Calculated properties

SevenNet-0 (machine-learned potential) gives La2IrAg (R-3m) a ΔE_f of -0.5 eV per atom.